Calculated properties

compound  space group  case  method  remark  defect formation energy at mid-gap [eV]
La3AgO6  P2/m  interstitial Ag (Ag_i), at the chemical potentials of the host's decomposition phases  r2SCAN with HSE06 band edges  further charges may be stable  1.76